DFT results

perovskite SrTiO3 supercell of 4 formula units with 1 Ti replaced by Y and another 1 by Ta, most stable arrangement identified, P1 cell fully relaxed at 0 GPa by r2SCAN+rVV10 (remark: not checked against measurements) -> mean bond length of Sr 2.703 Å, shortest bond of Sr 2.504 Å, effective coordination number of Sr 9.1, largest displacement of Sr from its ideal site 0.20 Å, mean bond length of Ti 1.932 Å, shortest bond of Ti 1.850 Å